Calculated properties

crystal, case, functional, remark, ΔE for removal of neutral MoCl2 to infinity (all atoms frozen) [eV]
"initially bare Mo(110), then modified (added Cl: 7.2 per nm²)", "recoil ejection of MoCl2 from the surface, kick along the outward normal to the group MoCl2 as a whole with ligands that it shared with its neighbours, which has 10 Mo-Mo and 4 Cl-Mo bonds to the surface and whose Mo lies 1.90 Å below the highest atom, 0.84 nm² cell at 0 K", PBEsol on r2SCAN geometries, the same calculation in r2SCAN missed its lab check on differences between elements' cohesive energies, 11.77